DFT results

Compound	System	Functional	Remark	Rice-Wang change in the work of separation per solute atom (negative if embrittling) (solute at its most stable site on either fracture surface) [eV]	Change in the work of separation per area (solute at its most stable site on either fracture surface) [J/m²]
Rh at the Σ7 (321)[-111] symmetric tilt grain boundary in bcc Mo	one solute atom per 0.93 nm²	r²SCAN	only its sign was checked against measurements	-0.13	-0.02